* IrRh4Al5 (P4/mmm), (1 1 0) surface plane, 8.4 Å thick film: DFT-HSE06 N(E) within ~0.2 eV of E_F 0.274 states/eV per atom
* CeRh2B2C (I4/mmm): DFT (LDA) (remark: doubtful: the average over energy may be far from the value at the Fermi level itself, and can even change the other way) N(E) within ~0.2 eV of E_F 1.106 states/eV per atom
* Ag2CuAl2 (R-3m): DFT-r2SCAN N(E) within ~0.2 eV of E_F 0.279 states/eV per atom
* Zr2RhAu6 (C2/m), (1 0 0) surface plane, 12.0 Å thick film: DFT (LDA) N(E) within ~0.2 eV of E_F 0.664 states/eV per atom
* LaAuAs (P6_3/mmc), (11-20) surface plane, 6.6 Å thick film: DFT-HSE06 N(E) within ~0.2 eV of E_F 0.475 states/eV per atom
* NbPtSi (Pnma), (001) surface, 7.4 Å film: DFT-r2SCAN N(E) within ~0.2 eV of E_F 0.695 states/eV per atom
* Cu5Al2Si (I4/mmm), (1 0 0) surface plane, 5.6 Å thick film: DFT-HSE06 N(E) within ~0.2 eV of E_F 0.278 states/eV per atom
* Ir2CoAl, thin (11-20)-oriented layer, thickness t ≈ 8 Å: DFT-r2SCAN N(E) within ~0.2 eV of E_F 0.814 states/eV per atom, DOS spin polarization near E_F -2.81 %, largest on-site spin moment 1.953 μ_B
* Heusler ErCu2In: DFT-HSE06 N(E) within ~0.2 eV of E_F 0.262 states/eV per atom, DOS spin polarization near E_F -4.53 %, largest on-site spin moment 3.029 μ_B
* La3B2N4, thin (100)-oriented layer, thickness ~7 Å, Y replacing the outermost La atoms: DFT-r2SCAN N(E) within ~0.2 eV of E_F 0.318 states/eV per atom
* TiTaCN (R3m), (11-20) surface plane, 9.2 Å thick film: optB88-vdW (remark: doubtful) N(E) within ~0.2 eV of E_F 0.325 states/eV per atom
* AgCuAl (I4mm), (1 0 0) surface plane, 7.8 Å thick film: DFT-PBEsol N(E) within ~0.2 eV of E_F 0.306 states/eV per atom